Simulation summary

At the DFT-r2SCAN level, BaBi2O4 (C2/m) shows a B0 of 19 GPa.